Relaxed structures from a DFT study of Sb on Al's site at the Al core of the 30° Shockley partial in AlSb (F-43m)

They can include metastable forms and reference structures, such as a clean host or a free molecule. Learned potentials proposed many of the starting structures, and made any amorphous part.

The defect in the perfect supercell (Al287Sb289, charge -2), relaxed in r2SCAN:
576
Lattice="22.7057 -21.4071 0 22.7057 21.4071 0 0 0 17.4789" pbc="T T T"
Sb 22.705 -18.731 -0.001
Al 25.226 -17.839 0
Sb 17.657 -15.163 0
Sb 25.227 -15.163 0.001
Al 20.179 -14.271 -0.001
Al 27.75 -14.268 0
Sb 12.612 -11.594 -0.001
Sb 20.181 -11.595 0
Sb 27.756 -11.593 0
Al 15.135 -10.703 -0.001
Al 22.705 -10.704 -0.001
Sb 15.135 -8.027 -0.001
Sb 22.701 -8.028 -0.001
Sb 30.257 -8.009 0.041
Al 10.089 -7.133 -0.001
Al 17.657 -7.135 -0.001
Al 25.227 -7.138 0
Sb 10.091 -4.457 -0.001
Sb 17.66 -4.46 -0.001
Sb 25.231 -4.461 0
Sb 32.788 -4.461 0.001
Al 12.613 -3.564 -0.001
Al 20.184 -3.57 0
Al 27.76 -3.573 0.001
Sb 5.044 -0.892 -0.001
Sb 12.614 -0.89 -0.001
Sb 20.185 -0.895 -0.001
Sb 27.755 -0.895 0
Sb 35.294 -0.907 0.04
Al 7.566 0.001 -0.001
Al 22.709 -0.001 0
Al 30.282 -0.007 0.001
Sb 7.568 2.675 -0.001
Sb 22.707 2.675 -0.001
Sb 30.276 2.674 -0.001
Sb 37.839 2.664 -0.001
Al 10.092 3.57 0
Al 25.23 3.567 -0.001
Al 32.798 3.569 -0.002
Al 40.358 3.565 -0.001
Sb 25.228 6.244 -0.001
Sb 32.794 6.247 -0.002
Al 12.617 7.141 -0.001
Al 20.179 7.14 -0.001
Al 27.75 7.137 -0.001
Al 35.318 7.135 -0.001
Sb 27.75 9.814 -0.002
Al 22.699 10.707 -0.002
Al 30.271 10.707 -0.001
Sb 30.274 13.383 -0.001
Al 22.703 21.405 -0.001
Sb 15.333 13.239 0.245
Al 21.438 -17.842 2.183
Sb 21.44 -15.165 2.185
Sb 29.015 -15.16 2.184
Al 16.395 -14.27 2.184
Al 23.963 -14.273 2.185
Sb 16.396 -11.594 2.184
Sb 23.964 -11.597 2.185
Sb 31.538 -11.59 2.179
Al 11.351 -10.702 2.183
Al 18.919 -10.703 2.184
Al 26.489 -10.703 2.183
Al 34.063 -10.693 2.183
Sb 11.352 -8.026 2.182
Sb 18.918 -8.028 2.184
Sb 26.459 -8.029 2.199
Sb 34.067 -8.025 2.179
Al 13.873 -7.134 2.183
Al 21.442 -7.138 2.185
Al 28.976 -7.139 2.2
Al 36.598 -7.147 2.194
Sb 6.306 -4.457 2.183
Sb 13.875 -4.458 2.183
Sb 21.445 -4.462 2.184
Sb 29.003 -4.461 2.195
Sb 36.586 -4.47 2.185
Al 8.828 -3.565 2.184
Al 16.398 -3.566 2.183
Al 23.97 -3.57 2.184
Al 31.527 -3.563 2.173
Al 39.097 -3.575 2.182
Sb 1.264 -0.891 2.184
Sb 8.83 -0.891 2.184
Sb 16.399 -0.892 2.183
Sb 23.969 -0.894 2.184
Sb 31.533 -0.883 2.194
Sb 39.098 -0.896 2.177
Al 3.783 0.002 2.185
Al 11.353 0.002 2.185
Al 18.923 0 2.183
Al 26.494 -0.003 2.185
Al 34.051 0.032 2.192
Al 41.619 -0.007 2.179
Sb 3.785 2.678 2.184
Sb 11.354 2.674 2.185
Sb 18.922 2.673 2.183
Sb 26.491 2.675 2.184
Sb 34.048 2.702 2.197
Sb 41.623 2.672 2.183
Al 6.307 3.573 2.184
Al 13.878 3.569 2.184
Al 21.445 3.569 2.184
Al 29.015 3.567 2.184
Al 36.579 3.566 2.181
Sb 13.879 6.239 2.184
Sb 21.444 6.243 2.183
Sb 29.012 6.244 2.183
Sb 36.58 6.245 2.184
Al 8.834 7.144 2.181
Al 16.413 7.11 2.205
Al 23.965 7.138 2.183
Al 31.534 7.139 2.183
Sb 16.408 9.772 2.202
Sb 23.966 9.813 2.182
Sb 31.534 9.816 2.183
Al 18.916 10.707 2.182
Al 26.487 10.705 2.183
Sb 18.962 13.384 2.202
Sb 26.491 13.381 2.182
Al 21.473 14.267 2.204
Al 29.01 14.275 2.182
Sb 21.449 16.947 2.183
Al 23.965 17.839 2.184
Sb 22.703 -18.733 4.368
Al 25.226 -17.838 4.369
Sb 17.655 -15.166 4.369
Sb 25.228 -15.162 4.369
Al 20.178 -14.274 4.369
Al 27.752 -14.267 4.368
Sb 12.612 -11.593 4.369
Sb 20.179 -11.598 4.37
Sb 27.754 -11.592 4.369
Al 15.134 -10.702 4.369
Al 22.702 -10.705 4.37
Al 30.281 -10.696 4.366
Sb 15.132 -8.026 4.368
Sb 22.689 -8.03 4.376
Sb 30.267 -8.021 4.372
Al 10.092 -7.133 4.367
Al 17.654 -7.136 4.367
Al 25.21 -7.136 4.38
Al 32.803 -7.148 4.36
Sb 10.092 -4.457 4.368
Sb 17.659 -4.46 4.368
Sb 25.222 -4.459 4.374
Sb 32.802 -4.463 4.354
Sb 40.365 -4.468 4.365
Al 5.045 -3.565 4.369
Al 12.615 -3.566 4.369
Al 20.183 -3.57 4.368
Al 27.749 -3.57 4.374
Al 35.334 -3.568 4.361
Sb 5.048 -0.889 4.369
Sb 12.616 -0.892 4.369
Sb 20.183 -0.896 4.367
Sb 27.749 -0.891 4.374
Sb 35.309 -0.887 4.37
Sb 42.885 -0.896 4.366
Al 7.569 0.005 4.369
Al 15.139 0.001 4.369
Al 22.707 -0.001 4.368
Al 30.275 0.001 4.373
Al 37.836 -0.011 4.364
Sb 7.571 2.68 4.369
Sb 15.14 2.674 4.37
Sb 22.707 2.674 4.368
Sb 30.27 2.68 4.373
Sb 37.838 2.671 4.367
Al 10.094 3.575 4.369
Al 17.668 3.553 4.377
Al 25.23 3.568 4.367
Al 32.79 3.583 4.378
Al 40.359 3.562 4.368
Sb 10.095 6.249 4.368
Sb 17.672 6.22 4.385
Sb 25.229 6.244 4.367
Sb 32.79 6.258 4.375
Al 12.621 7.144 4.367
Al 20.186 7.136 4.371
Al 27.75 7.137 4.367
Al 35.317 7.137 4.369
Sb 12.621 9.816 4.366
Sb 20.184 9.811 4.367
Sb 27.751 9.813 4.367
Al 15.145 10.718 4.37
Al 22.706 10.702 4.371
Al 30.271 10.71 4.366
Sb 15.122 13.389 4.417
Sb 22.731 13.377 4.384
Sb 30.276 13.385 4.366
Al 17.648 14.259 4.369
Al 25.243 14.272 4.377
Sb 25.232 16.949 4.369
Al 20.178 17.831 4.366
Al 22.7 21.404 4.367
Al 31.548 -3.577 6.545
Al 21.439 -17.843 6.553
Sb 21.442 -15.165 6.553
Sb 29.015 -15.159 6.554
Al 16.393 -14.274 6.553
Al 23.965 -14.272 6.554
Sb 16.394 -11.597 6.554
Sb 23.966 -11.596 6.554
Sb 31.54 -11.589 6.553
Al 11.351 -10.7 6.553
Al 18.916 -10.705 6.554
Al 26.491 -10.701 6.554
Sb 11.352 -8.024 6.553
Sb 18.907 -8.029 6.554
Sb 26.486 -8.026 6.557
Sb 34.059 -8.021 6.554
Al 13.874 -7.134 6.554
Al 21.426 -7.137 6.555
Al 29.015 -7.136 6.557
Al 36.591 -7.143 6.604
Sb 6.312 -4.456 6.553
Sb 13.876 -4.459 6.554
Sb 21.439 -4.462 6.555
Sb 29.016 -4.459 6.554
Sb 36.576 -4.463 6.553
Al 8.832 -3.563 6.553
Al 16.399 -3.569 6.553
Al 23.962 -3.568 6.556
Al 39.1 -3.58 6.553
Sb 1.26 -0.892 6.553
Sb 8.833 -0.888 6.553
Sb 16.401 -0.895 6.553
Sb 23.963 -0.892 6.555
Sb 31.535 -0.896 6.554
Sb 39.098 -0.899 6.552
Al 3.781 0.002 6.553
Al 11.355 0.005 6.554
Al 18.927 -0.01 6.556
Al 26.486 0.002 6.554
Al 34.058 -0.002 6.555
Al 41.62 -0.008 6.552
Sb 3.784 2.678 6.553
Sb 11.356 2.68 6.553
Sb 18.93 2.66 6.559
Sb 26.487 2.679 6.554
Sb 34.053 2.679 6.556
Sb 41.623 2.671 6.553
Al 6.308 3.573 6.554
Al 13.88 3.573 6.554
Al 21.448 3.566 6.554
Al 29.01 3.572 6.554
Al 36.577 3.564 6.553
Sb 13.879 6.246 6.554
Sb 21.449 6.241 6.555
Sb 29.01 6.249 6.554
Sb 36.577 6.243 6.553
Al 8.835 7.144 6.554
Al 16.405 7.137 6.558
Al 23.97 7.135 6.555
Al 31.528 7.153 6.553
Sb 16.4 9.809 6.554
Sb 23.971 9.81 6.554
Sb 31.531 9.826 6.554
Al 11.363 10.711 6.554
Al 18.921 10.704 6.554
Al 26.492 10.704 6.554
Sb 18.923 13.38 6.554
Sb 26.506 13.38 6.557
Al 21.444 14.267 6.557
Al 29.022 14.275 6.555
Sb 21.444 16.945 6.553
Al 23.964 17.837 6.553
Sb 22.704 -18.733 8.738
Al 25.226 -17.838 8.738
Sb 17.655 -15.166 8.738
Sb 25.228 -15.162 8.739
Al 20.178 -14.274 8.738
Al 27.753 -14.267 8.739
Sb 12.611 -11.592 8.738
Sb 20.178 -11.597 8.738
Sb 27.753 -11.592 8.739
Al 15.134 -10.702 8.739
Al 22.702 -10.705 8.738
Al 30.28 -10.697 8.741
Sb 15.132 -8.026 8.74
Sb 22.688 -8.029 8.735
Sb 30.275 -8.022 8.742
Al 10.094 -7.132 8.74
Al 17.654 -7.135 8.741
Al 25.208 -7.136 8.73
Al 32.813 -7.141 8.745
Sb 10.093 -4.457 8.739
Sb 17.657 -4.46 8.74
Sb 25.226 -4.46 8.737
Sb 32.799 -4.462 8.737
Sb 40.361 -4.467 8.74
Al 5.047 -3.565 8.736
Al 12.615 -3.565 8.739
Al 20.182 -3.572 8.742
Al 27.754 -3.568 8.736
Al 35.33 -3.581 8.742
Sb 5.048 -0.889 8.737
Sb 12.616 -0.891 8.738
Sb 20.185 -0.899 8.742
Sb 27.747 -0.89 8.736
Sb 35.313 -0.895 8.74
Sb 42.885 -0.896 8.738
Al 7.569 0.005 8.738
Al 15.14 0 8.737
Al 22.707 -0.001 8.742
Al 30.274 -0.003 8.736
Al 37.837 -0.009 8.739
Sb 7.571 2.68 8.738
Sb 15.141 2.673 8.736
Sb 22.707 2.675 8.741
Sb 30.271 2.677 8.736
Sb 37.838 2.672 8.738
Al 10.095 3.576 8.739
Al 17.666 3.564 8.736
Al 25.23 3.568 8.741
Al 32.788 3.588 8.728
Al 40.36 3.562 8.738
Sb 10.095 6.249 8.739
Sb 17.665 6.235 8.739
Sb 25.23 6.244 8.741
Sb 32.789 6.262 8.733
Al 12.621 7.147 8.74
Al 20.184 7.137 8.738
Al 27.751 7.138 8.741
Al 35.317 7.138 8.737
Sb 12.62 9.819 8.742
Sb 20.186 9.81 8.738
Sb 27.752 9.814 8.741
Al 15.151 10.71 8.748
Al 22.705 10.704 8.737
Al 30.271 10.71 8.742
Sb 22.716 13.38 8.738
Sb 30.279 13.385 8.742
Al 17.658 14.257 8.747
Al 25.233 14.271 8.736
Sb 25.235 16.948 8.735
Al 20.175 17.831 8.738
Al 22.7 21.403 8.738
Sb 15.133 13.382 8.785
Al 21.439 -17.843 10.923
Sb 21.44 -15.165 10.922
Sb 29.016 -15.16 10.924
Al 16.396 -14.269 10.922
Al 23.962 -14.273 10.923
Sb 16.396 -11.593 10.923
Sb 23.963 -11.597 10.923
Sb 31.541 -11.59 10.925
Al 11.351 -10.702 10.924
Al 18.919 -10.703 10.923
Al 26.488 -10.704 10.924
Sb 11.353 -8.026 10.925
Sb 18.917 -8.027 10.925
Sb 26.457 -8.029 10.912
Sb 34.099 -8.02 10.911
Al 13.873 -7.134 10.925
Al 21.441 -7.138 10.926
Al 28.974 -7.137 10.907
Sb 6.307 -4.456 10.924
Sb 13.875 -4.458 10.924
Sb 21.445 -4.463 10.925
Sb 29.009 -4.458 10.919
Sb 36.588 -4.501 10.905
Al 8.829 -3.565 10.923
Al 16.398 -3.567 10.925
Al 23.97 -3.57 10.924
Al 31.539 -3.57 10.924
Al 39.097 -3.579 10.933
Sb 1.264 -0.893 10.921
Sb 8.831 -0.89 10.922
Sb 16.399 -0.892 10.924
Sb 23.969 -0.894 10.925
Sb 31.532 -0.888 10.919
Sb 39.101 -0.898 10.923
Al 3.783 0.002 10.921
Al 11.354 0.003 10.922
Al 18.924 -0.002 10.924
Al 26.494 -0.002 10.926
Al 34.045 0.041 10.903
Al 41.621 -0.008 10.925
Sb 3.785 2.678 10.922
Sb 11.356 2.676 10.922
Sb 18.924 2.671 10.924
Sb 26.491 2.675 10.925
Sb 34.047 2.711 10.909
Sb 41.623 2.672 10.923
Al 6.308 3.573 10.923
Al 13.881 3.569 10.92
Al 21.445 3.569 10.925
Al 29.015 3.567 10.924
Al 36.58 3.569 10.923
Sb 13.882 6.238 10.919
Sb 21.445 6.244 10.925
Sb 29.012 6.245 10.925
Sb 36.579 6.247 10.922
Al 8.835 7.144 10.927
Al 16.405 7.141 10.921
Al 23.966 7.138 10.924
Al 31.534 7.139 10.926
Sb 16.398 9.807 10.932
Sb 23.966 9.813 10.924
Sb 31.534 9.816 10.925
Al 11.362 10.714 10.935
Al 18.913 10.709 10.918
Al 26.487 10.706 10.924
Sb 18.925 13.382 10.932
Sb 26.494 13.381 10.922
Al 21.441 14.265 10.919
Al 29.013 14.276 10.924
Sb 21.454 16.944 10.916
Al 23.969 17.837 10.919
Al 36.669 -7.198 11.049
Al 32.747 -7.142 13.033
Al 35.306 -3.512 13.018
Sb 22.704 -18.733 13.107
Al 25.225 -17.84 13.107
Sb 17.657 -15.16 13.107
Sb 25.226 -15.163 13.107
Al 20.181 -14.27 13.108
Al 27.748 -14.269 13.107
Sb 12.612 -11.594 13.109
Sb 20.181 -11.594 13.108
Sb 27.753 -11.594 13.108
Al 15.135 -10.703 13.109
Al 22.706 -10.703 13.109
Al 30.281 -10.697 13.112
Sb 15.135 -8.027 13.109
Sb 22.702 -8.028 13.111
Sb 30.228 -8.021 13.081
Al 10.09 -7.133 13.109
Al 17.657 -7.135 13.109
Al 25.227 -7.137 13.112
Sb 10.091 -4.457 13.108
Sb 17.66 -4.46 13.109
Sb 25.229 -4.461 13.109
Sb 32.801 -4.462 13.104
Sb 40.386 -4.505 13.086
Al 5.042 -3.566 13.108
Al 12.613 -3.565 13.109
Al 20.184 -3.57 13.109
Al 27.756 -3.573 13.11
Sb 5.045 -0.89 13.107
Sb 12.614 -0.89 13.108
Sb 20.185 -0.895 13.109
Sb 27.755 -0.895 13.11
Sb 42.889 -0.897 13.107
Sb 35.295 -0.844 13.076
Al 7.567 0.003 13.107
Al 15.138 0.003 13.109
Al 22.708 -0.001 13.11
Al 30.282 -0.003 13.11
Al 37.839 -0.009 13.111
Sb 7.57 2.677 13.107
Sb 15.138 2.676 13.108
Sb 22.707 2.675 13.109
Sb 30.275 2.676 13.109
Sb 37.841 2.674 13.107
Al 10.094 3.575 13.106
Al 17.663 3.567 13.107
Al 25.23 3.568 13.11
Al 32.798 3.569 13.113
Al 40.362 3.569 13.107
Sb 10.097 6.245 13.109
Sb 17.663 6.236 13.105
Sb 25.228 6.244 13.109
Sb 32.794 6.247 13.111
Al 12.625 7.148 13.099
Al 20.18 7.142 13.108
Al 27.75 7.137 13.109
Al 35.318 7.135 13.109
Sb 12.661 9.812 13.091
Sb 20.177 9.815 13.108
Sb 27.75 9.813 13.109
Al 22.697 10.705 13.108
Al 30.271 10.708 13.109
Al 15.161 10.838 13.08
Sb 22.713 13.38 13.105
Sb 30.274 13.384 13.109
Al 17.542 14.204 13.08
Al 25.228 14.272 13.105
Sb 25.229 16.948 13.108
Al 20.178 17.825 13.096
Al 22.7 21.403 13.105
Sb 15.026 13.458 13.347
Sb 33.694 -8.194 15.236
Sb 36.626 -4.013 15.219
Al 21.455 -17.823 15.292
Sb 28.991 -15.187 15.293
Sb 21.45 -15.149 15.293
Al 16.395 -14.273 15.293
Al 23.972 -14.263 15.294
Sb 16.396 -11.596 15.293
Sb 23.971 -11.589 15.293
Sb 31.514 -11.639 15.295
Al 11.351 -10.702 15.293
Al 18.919 -10.704 15.293
Al 26.496 -10.698 15.295
Sb 11.351 -8.025 15.293
Sb 18.917 -8.028 15.294
Sb 26.494 -8.023 15.295
Al 13.874 -7.133 15.294
Al 21.441 -7.137 15.294
Al 29.028 -7.144 15.31
Sb 6.307 -4.457 15.293
Sb 13.875 -4.458 15.293
Sb 21.445 -4.462 15.294
Sb 29.016 -4.464 15.293
Al 8.828 -3.565 15.293
Al 16.399 -3.566 15.293
Al 23.97 -3.57 15.295
Al 31.541 -3.571 15.297
Al 39.193 -3.521 15.257
Sb 1.256 -0.898 15.291
Sb 8.83 -0.89 15.293
Sb 16.4 -0.892 15.293
Sb 23.969 -0.893 15.294
Sb 31.543 -0.893 15.293
Sb 39.143 -0.852 15.293
Al 3.775 -0.008 15.292
Al 11.353 0.005 15.293
Al 18.924 -0.001 15.294
Al 26.495 -0.003 15.295
Al 34.075 -0.016 15.314
Al 41.648 0.037 15.29
Sb 3.773 2.666 15.293
Sb 11.354 2.678 15.292
Sb 18.923 2.672 15.293
Sb 26.491 2.674 15.294
Sb 34.057 2.668 15.295
Sb 41.642 2.707 15.292
Al 6.295 3.553 15.292
Al 13.877 3.576 15.293
Al 21.445 3.57 15.293
Al 29.015 3.567 15.294
Al 36.579 3.562 15.295
Sb 13.878 6.247 15.29
Sb 21.443 6.245 15.293
Sb 29.012 6.245 15.293
Sb 36.579 6.242 15.293
Al 8.804 7.107 15.292
Al 16.402 7.147 15.284
Al 23.964 7.138 15.294
Al 31.534 7.14 15.294
Sb 16.392 9.811 15.253
Sb 23.965 9.813 15.293
Sb 31.533 9.817 15.293
Al 11.341 10.619 15.263
Al 18.908 10.712 15.295
Al 26.486 10.705 15.293
Sb 18.918 13.384 15.253
Sb 26.491 13.381 15.292
Al 21.433 14.263 15.283
Al 29.011 14.274 15.293
Sb 21.44 16.942 15.289
Al 23.957 17.833 15.292
Sb 36.048 -6.723 16.147
Al 30.279 -10.681 17.474
Al 32.811 -7.135 17.471
Sb 40.366 -4.466 17.472
Al 5.041 -3.567 17.477
Al 35.326 -3.623 17.466
Sb 42.891 -0.891 17.476
Al 15.138 0.004 17.477
Al 37.816 -0.02 17.471
Sb 15.138 2.677 17.477
Al 17.662 3.572 17.476
Sb 10.091 6.24 17.477
Sb 17.658 6.242 17.475
Sb 12.619 9.811 17.474
Sb 20.18 9.813 17.476
Al 15.17 10.633 17.477
Sb 22.705 13.382 17.475
Al 17.736 14.262 17.477
Al 25.223 14.27 17.475
Sb 25.227 16.947 17.476
Al 20.176 17.835 17.476
